compound & symmetry & functional & result \\
\hline
NpB6 & Pm-3m & r²SCAN & plasma energy ħω_p 2.24 eV; root-mean-square Fermi velocity 2.74 ×10⁵ m/s; ρ·λ 29.2 ×10⁻¹⁶ Ω m² \\
Mg6Pt5Cu & P2/m & r²SCAN & interband imaginary permittivity ε″ at 3 eV 8.8; interband imaginary permittivity ε″ at 5 eV 4.8 \\